* Hf2Rh (space group Fd-3m), r2SCAN structure: PBEsol + Boltzmann transport with a constant mean free path (remark: the same calculation in r2SCAN missed its lab check; the mean Hall coefficient's sign depends on the scattering that is assumed; may not be converged) ordinary low-field Hall coefficient R_H at 295 K (negative for electrons) -0.109 ×10⁻¹⁰ m³/C
* Zr₅Al₄ (space group #193), crystal structure from r2SCAN: LAK + Boltzmann transport with a constant mean free path (remark: the same calculation in r2SCAN missed its lab check; so anisotropic that a polycrystal's value can lie far from the mean) ordinary R_H (B ∥ a, B → 0, 295 K) -0.929 ×10⁻¹⁰ m³/C, normal Hall coefficient at 295 K in a weak magnetic field parallel to c (negative for n-type conduction) 12.2 ×10⁻¹⁰ m³/C, directionally averaged low-field Hall coefficient R_0 at T = 295 K 3.44 ×10⁻¹⁰ m³/C
* Zr₅CdPb₃ (space group #193), crystal structure from r2SCAN: r2SCAN + Boltzmann transport with a constant mean free path (remark: this method missed its lab check; so anisotropic that a polycrystal's value can lie far from the mean) ordinary R_H (B ∥ a, B → 0, 295 K) -5.07 ×10⁻¹⁰ m³/C, normal Hall coefficient at 295 K in a weak magnetic field parallel to c (negative for n-type conduction) 16.1 ×10⁻¹⁰ m³/C, directionally averaged low-field Hall coefficient R_0 at T = 295 K 1.98 ×10⁻¹⁰ m³/C
* LuAu₃Al₇ (space group #167), crystal structure from r2SCAN: HSE06 + Boltzmann transport with a constant relaxation time (remark: the same calculation in r2SCAN missed its lab check on Hall coefficients for a constant mean free path; so anisotropic that a polycrystal's value can lie far from the mean) ordinary R_H (B ∥ a, B → 0, 295 K) 8.47 ×10⁻¹⁰ m³/C, normal Hall coefficient at 295 K in a weak magnetic field parallel to c (negative for n-type conduction) 0.666 ×10⁻¹⁰ m³/C, directionally averaged low-field Hall coefficient R_0 at T = 295 K 5.87 ×10⁻¹⁰ m³/C